First-principles data

Task: estimate the r2SCAN+rVV10 result for trigonal SiO2(01-11) on a cubic CdS(110) substrate.
Answer: W_sep 0.44 J m⁻²

Task: estimate the r2SCAN+rVV10 result for tetragonal BaTiO3(100) on a Cu2O(110) substrate.
Answer: W_sep 1.45 J m⁻²

Q: What does r2SCAN+rVV10 give for MgGeP2(001) on a MgGeAs2(001) substrate, lattice match 4?
A: The W_sep is 1.96 J m⁻² and the interface dipole is -0.06 eV.

Task: estimate the r2SCAN+rVV10 result for Ga2S3(010) on an AgScO2(11-20) substrate.
Answer: W_sep 0.68 J m⁻² and interface dipole 2.72 eV

Q: What does r2SCAN+rVV10 give for ZnSiAs2(101) on a Sr2In2O5(100) substrate?
A: The W_sep is 1.35 J m⁻² and the interface dipole is 1.42 eV.

Task: estimate the r2SCAN+rVV10 result for Au(001) on LiAlO2(100) (γ-LiAlO2 structure) (remark: this method failed a lab check: a work of adhesion's change between two substrates).
Answer: W_sep 0.56 J m⁻² and work of adhesion W_ad (at most 2γ_metal) 0.56 J m⁻²

Task: estimate the r2SCAN+rVV10 result for TaAs(001) on a ferroelectric orthorhombic HfO2(100) substrate (remark: this method failed a lab check: work of separation).
Answer: W_sep 1.60 J m⁻²

Q: What does r2SCAN+rVV10 give for ZrSi2(010) on a ScTaO4(110) substrate (remark: this method failed a lab check: work of separation)?
A: The W_sep is 1.27 J m⁻².

When Pb on SiO2 is measured, the work of adhesion is 0.203 J/m² (1000 K, liquid metal, in He, sessile drop).
Q: What does r2SCAN+rVV10 give for Pb(111) deposited on SiO2(111) (α-cristobalite type) (remark: this method failed a lab check: a work of adhesion's change between two substrates)?
A: The W_sep is 0.19 J m⁻², the work of adhesion W_ad (at most 2γ_metal) is 0.19 J m⁻² and the equilibrium contact angle is 126 °.

Q: What does r2SCAN+rVV10 give for Cu6Sn5(100) on a SiO2(100) (I-42d) substrate (remark: this method failed a lab check: work of separation)?
A: The W_sep is 0.70 J m⁻².

Q: What does r2SCAN+rVV10 give for TaP(001) on a LaBi(100) substrate (remark: the work of separation and contact potential missed their lab checks)?
A: The W_sep is 1.23 J m⁻² and the work function difference (TaP minus LaBi) is 0.63 eV.

Task: estimate the r2SCAN+rVV10 result for Co2Al9(101) on a NdCuS2(001) substrate (remark: this method failed a lab check: work of separation).
Answer: W_sep 1.16 J m⁻²